Computed values

- beta-RbCrCl3 in C2/m, (100) surface, 18.0 Å film: HISS (remark: not the ground state; doubtful: it includes the strain energy of another functional's geometry) γ$_{surf}$ 0.11 J m-2
- Ti2GaC in R3m, (11-20) surface, 9.1 Å film: SOGGA (remark: doubtful: it includes the strain energy of another functional's geometry) γ$_{surf}$ 2.60 J m-2